Calculated properties

Task: estimate the DD-r2SCAN result for Nb substituting for Hf in m-hafnia (overall spin moment 1 μB when the defect charge is 0, 2 μB when it is -1) (remark: such values missed their lab check).
Answer: Franck–Condon relaxation energy in charge state 0 after a vertical transition from charge state -1 0.96 eV, mean number of phonons emitted (Huang–Rhys factor) on relaxing in charge state 0 from the charge -1 geometry 17, effective vibrational energy ħΩ of the charge 0 state along the 0/-1 configuration coordinate 52 meV, Franck–Condon relaxation energy in charge state -1 after a vertical transition from charge state 0 0.96 eV, mean number of phonons emitted (Huang–Rhys factor) on relaxing in charge state -1 from the charge 0 geometry 17 and effective vibrational energy ħΩ of the charge -1 state along the 0/-1 configuration coordinate 50 meV

Q: What does HISS give for Ge on N's site in wurtzite GaN (space group P63mc) (net spin 2 μB at charge +3 and 3 μB at charge +2) (remark: one charge is never the lowest (negative U); the same atoms are lower as another defect; the spin is unsure; a lower electronic state was found; such values missed their lab check)?
A: The Franck–Condon relaxation energy in charge state +3 after a vertical transition from charge state +2 is 1.01 eV and the Franck–Condon relaxation energy in charge state +2 after a vertical transition from charge state +3 is 2.70 eV.

Q: What does r2SCAN meta-GGA give for a defect pair of a substitutional B impurity and a substitutional Zn impurity in diamond cubic silicon (overall spin moment 0 μB when the defect charge is -1, 1 μB when it is -2) (remark: the pair isn't bound at some charges; such values missed their lab check)?
A: The Franck–Condon relaxation energy in charge state -1 after a vertical transition from charge state -2 is 0.16 eV, the mean number of phonons emitted (Huang–Rhys factor) on relaxing in charge state -1 from the charge -2 geometry is 13, the effective vibrational energy ħΩ of the charge -1 state along the -1/-2 configuration coordinate is 13 meV, the Franck–Condon relaxation energy in charge state -2 after a vertical transition from charge state -1 is 0.23 eV, the mean number of phonons emitted (Huang–Rhys factor) on relaxing in charge state -2 from the charge -1 geometry is 13 and the effective vibrational energy ħΩ of the charge -2 state along the -1/-2 configuration coordinate is 18 meV.

Task: estimate the DD-r2SCAN result for the C interstitial in beta-silicon nitride (overall spin moment 1 μB when the defect charge is +1, 2 μB when it is 0, metastable arrangement when it is +1) (remark: from an extrapolated curve; such values missed their lab check).
Answer: Franck–Condon relaxation energy in charge state +1 after a vertical transition from charge state 0 1.91 eV

Q: What does r2SCAN meta-GGA give for N substituting for O in low quartz (silicon dioxide) (overall spin moment 2 μB when the defect charge is +1, 1 μB when it is 0) (remark: from an extrapolated curve; such values missed their lab check)?
A: The Franck–Condon relaxation energy in charge state +1 after a vertical transition from charge state 0 is 1.03 eV and the mean number of phonons emitted (Huang–Rhys factor) on relaxing in charge state +1 from the charge 0 geometry is 21.

Task: estimate the r2SCAN meta-GGA result for P substituting for O in IGZO (space group P2/m) (ordered cations, at the O site with nearest neighbours 2 Ga + 2 Zn (d_avg = 2.03 Å), spin moment 1 μB in the +2 charge state and 0 μB in the +1 charge state) (remark: one charge is never the lowest (negative U); such values missed their lab check).
Answer: Franck–Condon relaxation energy in charge state +2 after a vertical transition from charge state +1 0.75 eV, mean number of phonons emitted (Huang–Rhys factor) on relaxing in charge state +2 from the charge +1 geometry 25, effective vibrational energy ħΩ of the charge +2 state along the +2/+1 configuration coordinate 23 meV, Franck–Condon relaxation energy in charge state +1 after a vertical transition from charge state +2 0.88 eV, mean number of phonons emitted (Huang–Rhys factor) on relaxing in charge state +1 from the charge +2 geometry 29 and effective vibrational energy ħΩ of the charge +1 state along the +2/+1 configuration coordinate 24 meV

Task: estimate the HSE06 hybrid DFT result for a vacancy of C next to a vacancy of C in 4H-SiC (space group P63mc) (on the hexagonal site of C and the quasi-cubic site of C, net spin 0 μB at charge +2 and 1 μB at charge +1) (remark: such values missed their lab check).
Answer: Franck–Condon relaxation energy in charge state +2 after a vertical transition from charge state +1 0.54 eV, mean number of phonons emitted (Huang–Rhys factor) on relaxing in charge state +2 from the charge +1 geometry 12, effective vibrational energy ħΩ of the charge +2 state along the +2/+1 configuration coordinate 40 meV, Franck–Condon relaxation energy in charge state +1 after a vertical transition from charge state +2 0.56 eV, mean number of phonons emitted (Huang–Rhys factor) on relaxing in charge state +1 from the charge +2 geometry 11 and effective vibrational energy ħΩ of the charge +1 state along the +2/+1 configuration coordinate 43 meV

Task: estimate the HISS result for Ru on Zr's site in monoclinic ZrO2 (space group P21/c) (net spin 3 μB at charge +1 and 2 μB at charge 0) (remark: such values missed their lab check).
Answer: Franck–Condon relaxation energy in charge state +1 after a vertical transition from charge state 0 0.89 eV, mean number of phonons emitted (Huang–Rhys factor) on relaxing in charge state +1 from the charge 0 geometry 16, effective vibrational energy ħΩ of the charge +1 state along the +1/0 configuration coordinate 49 meV, Franck–Condon relaxation energy in charge state 0 after a vertical transition from charge state +1 0.94 eV, mean number of phonons emitted (Huang–Rhys factor) on relaxing in charge state 0 from the charge +1 geometry 17 and effective vibrational energy ħΩ of the charge 0 state along the +1/0 configuration coordinate 50 meV

Task: estimate the r2SCAN meta-GGA result for Zn substituting for Si in sinoite (disilicon dinitride oxide) (overall spin moment 1 μB when the defect charge is -1, 0 μB when it is -2) (remark: such values missed their lab check).
Answer: Franck–Condon relaxation energy in charge state -1 after a vertical transition from charge state -2 0.48 eV, mean number of phonons emitted (Huang–Rhys factor) on relaxing in charge state -1 from the charge -2 geometry 6.6, effective vibrational energy ħΩ of the charge -1 state along the -1/-2 configuration coordinate 50 meV, Franck–Condon relaxation energy in charge state -2 after a vertical transition from charge state -1 0.56 eV, mean number of phonons emitted (Huang–Rhys factor) on relaxing in charge state -2 from the charge -1 geometry 7.4 and effective vibrational energy ħΩ of the charge -2 state along the -1/-2 configuration coordinate 56 meV

Q: What does HSE06 hybrid DFT give for the C interstitial in α-aluminum oxide (overall spin moment 1 μB when the defect charge is +3, 0 μB when it is +2) (remark: the same atoms are lower as another defect; such values missed their lab check)?
A: The Franck–Condon relaxation energy in charge state +3 after a vertical transition from charge state +2 is 2.36 eV, the mean number of phonons emitted (Huang–Rhys factor) on relaxing in charge state +3 from the charge +2 geometry is 51, the effective vibrational energy ħΩ of the charge +3 state along the +3/+2 configuration coordinate is 42 meV, the Franck–Condon relaxation energy in charge state +2 after a vertical transition from charge state +3 is 2.73 eV, the mean number of phonons emitted (Huang–Rhys factor) on relaxing in charge state +2 from the charge +3 geometry is 46 and the effective vibrational energy ħΩ of the charge +2 state along the +3/+2 configuration coordinate is 55 meV.